Formula, Symmetry, Case, Functional, Remark, E_form [eV/atom], measured
TiMoN₂, "P-3m1, trigonal", -, PET-OMat-S (machine-learned potential), -, -1.0, -
Au₂NiSn, "F-43m, cubic", -, DFT (PBEsol), -, 0.0, -
HfMoN₂, "P-6m2, hexagonal", -, optB88-vdW, -, -1.1, -
SrBaHfSnO₆, "P4/mmm, tetragonal", -, MACE-MPA-0 (machine-learned potential), -, -2.9, -
GeBi₂Sb₂Te₇, "P3m1, trigonal", -, r2SCAN meta-GGA, doubtful: it includes the strain energy of another functional's geometry, -0.2, -
Mn₃IrN, "Pm-3m, cubic", -, DFT (PBEsol), doubtful, -0.3, -
LiBO2, I-42d, -, MACE-MPA-0 (machine-learned potential), -, -2.5, "LiBO2 (P21/c): formation enthalpy = -246 kcal/mol (polycrystal, 298 K, solution calorimetry)"
rock-salt AgCl, Fm-3m, started as rocksalt, SevenNet-l3i5 (machine-learned potential), -, -0.5, formation enthalpy = -30.4 kcal/mol (298 K)